First-principles data

1. zinc-blende SiC (3C, F-43m) with 3.7% Ge substitution on the C sublattice (1.8×10²¹ dopants/cm³), periodic array of neutral dopants, at the undoped r2SCAN lattice, no spin-orbit coupling: r²SCAN (remark: not checked against measurements; the valence band edge is ill-defined) calculated mean energy of the Ge p level in the gap (above the valence band edge) 0.37 eV, calculated bottom of the Ge p level in the gap (above the valence band edge) -0.32 eV, calculated top of the Ge p level in the gap (above the valence band edge) 0.80 eV, in-gap Ge p-level filling 100 %, share on Ge of the Ge p level in the gap 27 %